First-principles data

formula  space group  case  method  remark  result
centrosymmetric tetragonal P42/nmc Hf0.5Zr0.5O2 with Se on 6.25% of the anion positions  -  no applied stress, one SQS realization with cell contents Hf16Zr16O60Se4  DFT (PBEsol)  not checked against measurements; the tetragonal cell is distorted, and is tetragonal only on average  mean optical permittivity 5.96
amorphous 2:1:2 indium-gallium-zinc oxide  -  In atom (neighbours O at 2.08, 2.13, 2.20, 2.46 and 2.57 Å; H at 1.75 Å; nearest metal Ga at 3.02 Å; 1.75 Å from the defect) at an O vacancy holding two H (charge +2; as one H on metal and a hydroxyl; the missing O was bonded to 2 In and 1 Zn; nearest metals In at 1.8 Å, Zn at 2.5 Å, Zn at 2.7 Å, In at 2.8 Å and Zn at 3.2 Å)  LAK ΔSCF on r2SCAN geometries  not checked against measurements; a learned potential made the glass; the structure isn't a minimum in HSE06; includes a lasting rearrangement of the glass; without the cell's charged background, about 0.2 eV higher per unit of positive charge  core-level In 3d binding-energy shift (relative to its element's mean in the defect-free film) 0.42 eV
a P vacancy near the interface of Al2O3 on In-terminated InP(001)  -  4.9 Å into the InP from interface 2, the lower cation-terminated (001) face of InP against Al2O3, at a site bonded to 4 In  HSE06 hybrid DFT  one site in one model; shallow levels aren't counted  stable charge with the Fermi level at the VBM of InP 3 e; stable charge with the Fermi level at the CBM of InP -1 e
H2* → 2 H* on Rh(111) with 2.5 nm⁻² of preadsorbed Me-amd  -  1.57 nm² cell, Me-amd: N,N'-dimethylacetamidinate  optB88-vdW//rev-vdW-DF2  not checked against measurements; it may split as it lands  reaction energy (each species adsorbed separately) -0.60 eV
monoclinic (P21/c) HfO2 with La on 3.12% of cation sites and H on 1.56% of anion sites  -  no applied stress, one SQS realization with cell contents Hf31LaO63H  DFT (PBEsol)  not checked against measurements  mean optical permittivity 4.96
hafnon (HfSiO4)  -  nearest-neighbor V_O–Y_Hf pair, most favourable atomic arrangement for each defect charge  r2SCAN meta-GGA  the pair may not be bound; the supercell may bias an open shell's anisotropy; not checked against measurements  slope of the formation energy with tensile biaxial strain in the (001) plane (charge -2, Fermi level at the valence band top) -84 meV/%; slope of the formation energy with tensile strain under uniaxial stress along [100] (charge -2, Fermi level at the valence band top, minimum over orientations) -78 meV/%; slope of the formation energy with tensile strain under uniaxial stress along [100] (charge -2, Fermi level at the valence band top, maximum over orientations) -1 meV/%
monoclinic ZrO2  -  nearest-neighbor H_i–Al_Zr pair, charge -1, spin 1/2, about C1 symmetry, nucleus: Zr with 7 O at 2.03 to 2.31 Å, 3.92 Å from the atom with the most spin  DD-PBE0 on HSE06 geometries  this charge is never the stable one  net spin on the atom (in its Voronoi cell) 0.029 electrons
amorphous HfO2 surface at a coverage of 6.7 F atoms per nm²  -  surface O atom (bonded to 2 Hf, and to Si of the adsorbate; 2.3 Å below the adsorbate-free surface's top heavy atom) beside reacted SiCl4 (split into Cl3Si (on O) and Cl (on Hf)), θ = 0.84 nm⁻²  r2SCAN on r2SCAN+rVV10 geometries  one small patch, and a learned potential made the glass; the surface is metastable, as it has a lower form; other products may be lower  Bader charge of O (ground state) -1.52 e; Bader charge of O (with the core hole, counting its charge) -0.90 e
AlN(0001) that is otherwise H-covered  -  reaction N2H4(g) + C2H5* → N2H3* + C2H6(g) (exchange with a surface group; the molecule's H atom bonds to the surface group's C atom, and the rest of the molecule stays on the surface) at a surface Al atom, H on three top atoms in four, a neighbouring Al bears H, 1.00 nm² cell  HSE06-D3(BJ)//r2SCAN+rVV10  its k-points omit Γ, so the gap may be too wide; the surface rearranged as it relaxed  lowest unoccupied level of the slab (after the step, with any gaseous product gone, relative to vacuum) -2.70 eV
Si(100)-(2×1) with the dangling bond of each dimer atom saturated by H  -  gain peak (mostly the symmetric C-H stretch of CH3 bonded to Si) in the infrared difference spectrum (after less before, reacting groups only, field normal to the surface, 20 cm-1 line width) of the step Si-H* + SiMe3(NMe2) → Si-SiMe3* + HNMe2, simulation cell of 1.2 nm²  r2SCAN+rVV10  not checked against measurements; the product may have lower forms  infrared intensity gained (per cell, as that of one line of the same height) 5.8 km/mol
zero-bias junction of FE Hf0.5Zr0.5O2(001) (Pca2_1) with Ti-terminated TiN(111) on both sides  -  8 cation planes thick, ordered alloy, rock-salt TiN strained to fit the film, abrupt single-domain model, polarization counted from cubic fluorite, with 1/2 O removed and 1/2 F added for each outermost cation at its top interface, polarized away from the top interface  r2SCAN+rVV10  the same calculation in HSE06 missed its lab check; the film became distorted at an interface  electron barrier (interface that the polarization points away from) 0.93 eV; electron barrier (interface that the polarization points toward) 0.41 eV; hole barrier (interface that the polarization points away from) 3.65 eV; hole barrier (interface that the polarization points toward) 4.17 eV
acid hydrolysis of the Sc–N bond in the ScN cluster model ScCl2(H2O)-NHSc(OH)2(H2O) by aqueous H3O⁺  -  hydrolysis in 1 M etchant with 3 extra explicit solvent waters  PBE0-D3(BJ)/SMD//B3LYP-D4  this method missed its lab check; the change with temperature is unreliable; the metal has fewer neighbors than in many solids, so may react far more easily than its film; the metal may hold too few waters; ωB97M-V's barriers on metals are below measured ones; forms with a further bridge, which can be much lower, were left out  log10 of the Eyring rate per bond in s⁻¹ (80 °C, 1 mol/L of etchant) 3.9; log10 of the Eyring rate per bond in s⁻¹ (160 °C, 1 mol/L of etchant) 5.4
gaseous Al2(C4H11OSi)2(CH2SiMe3)4 in the saturated vapor over solid Al2(C4H11OSi)2(CH2SiMe3)4 (C4H11OSi has SMILES C[Si](C)(C)C[O-], CH2SiMe3 has SMILES C[Si](C)(C)[CH2-])  -  molecular crystal, space group P-1, Z = 2 in the primitive cell, hypothetical structure based on the Ga analogue  r2SCAN-D4//rev-vdW-DF2  the same calculation in rev-vdW-DF2 missed its lab check on differences between like compounds; melting and decomposition are ignored; this method overstates metal-organics' vapor pressures, on average over tenfold  mole fraction (at the temperature where the vapor pressure is 1 Torr) 1
oxygen vacancy in amorphous Sn–Zn–O (Sn:Zn = 1:1)  -  mean over 3 sampled sites, local environment of O: 1 Sn + 3 Zn  HSE06 hybrid DFT  a learned potential made the glass; probably too shallow; leaves out levels buried in the valence band; some of its traps are shallow in r2SCAN, and may ionise in a larger cell  filled Kohn-Sham defect level relative to the conduction band minimum (charge 0) -1.36 eV
amorphous 1:3:6 indium-gallium-zinc oxide  -  Zn atom (neighbours O at 1.85, 1.90 and 1.94 Å; nearest metal Ga at 2.98 Å; 2.41 Å from the defect) at an O vacancy (charge +2; the missing O was bonded to 2 Ga and 1 Zn; nearest metals Ga at 1.6 Å, Ga at 2.0 Å, Zn at 2.4 Å, Ga at 3.3 Å and Zn at 3.3 Å)  LAK on r2SCAN geometries  such values missed their lab check; a learned potential made the glass; includes a lasting rearrangement of the glass  quadrupole coupling C_Q of ⁶⁷Zn 57.9 MHz; field-gradient asymmetry η 0.17
Si2N2O  Cmc21, No. 36  point defect Cu_Si, total magnetic moment 4 μB for q = +1 and 3 μB for q = 0  DD-r2SCAN  -  mass-weighted displacement ΔQ between the charge states (+1/0) 1.40 amu^½ Å; largest displacement of an atom between the charge states (+1/0) 0.16 Å
pristine Pt(111)  -  ordered monolayer of the phosphonic acid C11H25O3P (R-PO(OH)2 → RPO3H* + ½ H2, R = undecyl), 2-molecule cell, 4.28 molecules/nm²  rev-vdW-DF2  not checked against measurements  reaction energy per molecule (from the uncoated surface and the gas, negative if favourable) -1.64 eV; reaction energy per area (from the uncoated surface and the gas, negative if favourable) -7.0 eV/nm²; work function of the uncoated surface 5.99 eV
O interstitial near the amorphous HfO2/amorphous InGaZn4O7 interface  -  z = 1.0 Å into a-InGaZn4O7 (z = 0 at interface 2), nearest bonded atoms 2 O at q = +2, 2 Hf and 1 Zn at q = -2  TASK  one site in one model; the defect moves or rebonds away from this site; the same calculation in HSE06 missed its lab check  effective correlation energy U (charge +1) -0.27 eV
MoN  Pnma, No. 62  Rh diffusion by exchange with a vacancy, on the Mo site, paired with a V_Mo, axes b < c < a, rich limits from the pure elements or spontaneous vacancy formation, competing phases ignored  RPBE on r2SCAN geometries  the same calculation in r2SCAN missed its lab check; the perfect host can distort, which makes this less sure; diffusion in real samples may be far faster  activation energy of diffusion with equilibrium vacancies (Mo-rich) 2.80 eV; activation energy of diffusion with equilibrium vacancies (N-rich) 2.36 eV
argutite (GeO2)  -  point defect Pt_Ge, most favourable atomic arrangement for each defect charge  r2SCAN meta-GGA  not checked against measurements  relaxation volume (charge +1, Fermi level at the valence band top) 4.9 Å³; relaxation volume (charge +1, Fermi level at the conduction band bottom) 13.1 Å³
pristine Cu(110)  -  ordered monolayer of the amine C4H11N (R-NH2 → RNH2*, R = butyl)  rev-vdW-DF2  this kind of calculation missed its lab check  packing density with the lowest energy per molecule (out of 3.72, 4.46 and 5.58) 3.72 molecules/nm²
bare Ir(111)  -  band of the symmetric Ir-Si stretch of SiH bonded to three Ir (one mode per cell) at the reacting site after the step SiH3* → SiH2* + H* (earlier: SiH4 dissociates at its bond to H), 1.0 nm² cell  rev-vdW-DF2  one H had left the Si atom beforehand, which the equation doesn't show; the product may have lower forms  mean length of the stretching bonds 2.330 Å
4H-SiC  P63mc  Pd on C's site, 4H polytype, hexagonal (h) C site, neutral, averaged over directions  HSE06 (partly with r2SCAN force constants) + T-matrix and Boltzmann transport  the same calculation in r2SCAN missed its lab check; from a small supercell, whose images affect the defect strongly  lattice thermal conductivity at 300 K (1e17 defects/cm³) 465 W/(m K); lattice thermal conductivity at 300 K (1e18 defects/cm³) 427 W/(m K); lattice thermal conductivity at 300 K (1e19 defects/cm³) 310 W/(m K); lattice thermal conductivity at 300 K (1e20 defects/cm³) 140 W/(m K)
electrode half-reaction [WOCl(OH)2(H2O)2] + H⁺ + e⁻ = [WCl(OH)3(H2O)2] in water  -  -  PBE0-D3(BJ)/SMD//B3LYP-D4 with 12 explicit outer waters  the method's mean absolute error on like measurements is 0.19 V  standard reduction potential vs SHE -0.60 V
atomic hydrogen bound to Ru(10-15) in the presence of 2.4 preadsorbed acac ligands per nm²  -  1.69 nm² cell, acac: acetylacetonate  rev-vdW-DF2  this method missed its lab check on clean surfaces; the clean surface's cell may differ in width  change in adsorption energy from the clean surface (positive if weaker) 0.10 eV
Al7BN8  Cm, No. 8  point defect Nb_B, alloy with an ordered atomic arrangement  HSE06 hybrid DFT  -  emission width at 300 K (electron capture at charge +2) 0.68 eV
zircon-type ZrSiO4  -  point defect Sc_Si, using elemental reference phases for the atomic chemical potentials  rev-vdW-DF2 with HSE06 band edges  not converged with the cell's size; not checked against measurements  formation energy with Fermi level in mid gap 1.07 eV; most stable charge with Fermi level in mid gap -1 e
amorphous 1:2:1 indium-gallium-zinc oxide  -  Ga atom (bonded to 4 O; 2.98 Å from the defect) at interstitial H (charge -1; as H on metal; nearest metals Zn at 1.6 Å, Ga at 1.9 Å, Ga at 3.0 Å, Ga at 3.1 Å and Ga at 3.2 Å)  r2SCAN meta-GGA  such values missed their lab check; a learned potential made the glass; usually not the lowest form at this charge  quadrupole coupling C_Q of ⁷¹Ga 18.0 MHz; field-gradient asymmetry η 0.35
single O2 molecule in an interstitial position in amorphous 5:1 Ga-Zn oxide  -  averaged over void-adjacent sites  HISS  a learned potential made the glass; not checked against measurements; it may sooner change its charge at most sites; a lower hop is often missed; one hop doesn't show how mobile it is  lowest single-hop barrier (charge 0, O2 moves to another place) 1.98 eV
Ta(HF)(NH)* → Ta(NH)* + HF* on TaN(10-11) (ε phase, N-term.)  -  -  harmonic transition-state theory on rev-vdW-DF2  this method missed its lab check on barriers; freeing the products takes more than this barrier; a reactant or product has no intact minimum; further bonds break past the saddle  log10 of the forward rate constant in s⁻¹ (200 °C) 11.4; log10 of the forward rate constant in s⁻¹ (300 °C) 11.6; log10 of the forward rate constant in s⁻¹ (400 °C) 11.8
H abstraction from CH3CH2I* to give CH3CHI* and H* on Mo(110) bearing 1.7 PhEt per nm²  -  1.75 nm² cell, PhEt: ethylbenzene  RPBE//rev-vdW-DF2  the barrier may be far too high, as the path may not begin at the reactant's lowest pose; the layer rearranges into a higher form than its reference, and a lower one may exist; the search may have missed a lower arrangement of the layer; the path may rise further; only an estimate, as no saddle converged; further bonds break past the saddle; the top lies below the separated reactants or products  activation barrier from the adsorbed reactant 0.90 eV
amorphous GeS2  -  reaction Ge-S + H2 → Ge-H + H-S of one molecule with one Ge-S bond, at one 2.22 Å bond picked as typical, with the attacked Ge bonded to 4 S, and the leaving S to 2 Ge at an angle of 106° to the bond, at the transition state  r2SCAN+rVV10  a learned potential made the glass  imaginary wavenumber with the rest of the glass held still 1152 cm-1; distance from the attacked Ge to the leaving S 2.71 Å; distance from the attacked Ge to the molecule's attacking H 1.78 Å; distance from the molecule's attacking H to the transferred H 0.97 Å; distance from the leaving S to the transferred H 1.72 Å